Simulation summary

1. ScGeTaO6 in P42nm, Sc-site Ti, 1 out of 4: HSE12 (remark: doubtful) calculated largest gap near EF 2.437 eV
2. In2Al3PAs4 in I-4m2, neutral As interstitial, 30-atom cell, from the pure elements: r2SCAN+D3(BJ)-ATM (remark: doubtful: it includes the strain energy of another functional's geometry) formation energy 2.9 eV
3. lanthanum copper iridium germanide (LaCuIrGe2) in I-4m2: PBEsol electronic density of states near the Fermi level (within about 0.4 eV) 0.640 states/eV per atom
4. Ti6SiC2 in P-6: MACE-MPA-0 (machine-learned potential) formation enthalpy -0.5 eV per atom